Computed values

CC(O)CHC(CF3)O on Ru(0001)
functional: optB88-vdW//rev-vdW-DF2
remark: the same calculation in rev-vdW-DF2 missed its lab check
formation energy (against CH4(g), H2O(g), HF(g) and H2(g)): 7.00 eV